DFT results

According to r2SCAN+U, KFeO2 [C2/c, monoclinic] has a bulk modulus of 25 GPa.
According to r2SCAN, KPt2 [Fd-3m] has a mass per unit volume of 12.26 g/cm^3, an E_coh of 4.35 eV atom⁻¹ and a D(EF) of 0.364 per eV per atom.